Computed values

SiO₂ (amorphous, Si-CH₃ coverage 4.1 nm⁻²), Cl atom (in Cl3Hf; bonded to Hf; one of 3 alike) of reacted HfCl4 (split into Cl3Hf (on O) and Cl (on Si)), coverage 0.69 per nm² by r2SCAN on r2SCAN+rVV10 geometries (remark: one small patch, and a learned potential made the glass; other products may be lower) => Bader effective charge of chlorine in the ground state -0.61 e, final-state Bader charge of Cl, including the core-hole charge 0.11 e, adsorbate's uptake of Bader electrons in response to core ionisation (overstates the charge transfer) 0.15
InGaZnO₄ (amorphous, quench rate = 270 K/ps), O atom (bonded to 3 In and 1 Zn; 3.78 Å from the defect) at interstitial H (charge +1; as a hydroxyl; nearest metals Zn at 2.6 Å, Zn at 2.6 Å, Zn at 2.7 Å, In at 2.9 Å and Ga at 3.1 Å) by DFT-r2SCAN (remark: such values missed their lab check; a learned potential made the glass) => ¹⁷O quadrupole coupling constant (C_Q) -1.81 MHz, asymmetry ηQ of the quadrupole coupling tensor 0.82